DFT results

TlTbP2Se6 [P21, monoclinic]
functional: HSE06+D3
remark: 4f moments left out
magnetic moment per atom: 0.00 μB per atom

Sc2NiPd [Fm-3m, cubic]
functional: DFT (PBE)
ΔHf: -0.68 eV/atom

ZrCuSiAs-type LaZnAsO [P4/nmm, tetragonal], gap: G0W0, wavelength: 808, thickness: 500
functional: r2SCAN with independent particles and G0W0's gap, at long wavelengths
independent-particle refractive index in the long-wavelength limit: 2.87
IPA birefringence Δn(0) in the static limit: 0.169

CeZnF6 [Fm-3m, cubic]
functional: r2SCAN+U
bulk modulus B: 80 GPa

(H3O)MgF3·6H2O [R3]
functional: G0W0@r2SCAN
lowest direct r2SCAN+G0W0 bandgap: 10.45 eV
difference between the direct and fundamental band gaps (G0W0 from r2SCAN): 0.10 eV

L12 TaCo3
functional: r2SCAN meta-GGA
modulus of elasticity in shear: 91 GPa
modulus of elasticity: 243 GPa

BeCm2TiO6 [R3, rhombohedral]
functional: HSE06 hybrid DFT
computed minimum vertical gap between the valence and conduction bands: 5.21 eV

RbLuMg3Se5 [P63mc]
functional: r2SCAN+rVV10
atomic volume: 27.4 Å3/atom

LaSnSbP [P4/nmm, tetragonal]
functional: DFT (PBE)
magnetic moment per atom: 0.00 μB per atom

Ti2ZnH2 [I4/mmm, tetragonal]
functional: rev-vdW-DF2
atomic volume: 10.4 Å3/atom

CsNaPdH2 [Cmcm]
functional: evGW0 from PBE
minimum vertical QP gap in eigenvalue-only self-consistent GW with fixed W (evGW0): 1.20 eV

PbCd2O4 [Pbam]
functional: r2SCAN meta-GGA
crystal density: 8.77 g/cm3
E_hull (compound itself excluded from the hull): -13 meV atom⁻¹
cohesive energy per atom: 3.48 eV/atom

Hf2ZrO6 [P-31m]
functional: r2SCAN+D4
ΔHf: -3.53 eV/atom

KNi2AlO6 [P63/mcm, hexagonal]
functional: r2SCAN+rVV10
magnetic moment per atom: 0.00 μB per atom

TlBiO2 [C2/c]
functional: r2SCAN meta-GGA
crystal density: 8.43 g/cm3
cohesive energy per atom: 3.56 eV/atom

Hf(SO4)(TeO3) [P3, trigonal]
functional: r2SCAN+rVV10
crystal density: 4.91 g/cm3
cohesive energy per atom: 5.30 eV/atom